Calculated properties

* MnP-type NiSi(010) / CsCl-type RhAl(110) junction, stack given from the bottom upwards, 4:9 matched surface cells, coherency strain up to 2.1%, azimuthal misorientation 9° between successive crystals' close-packed rows: r2SCAN meta-GGA (remark: an idealized interface) net Bader charge per area of the lower NiSi -1.3 e/nm², net Bader charge per area of the upper RhAl 1.3 e/nm²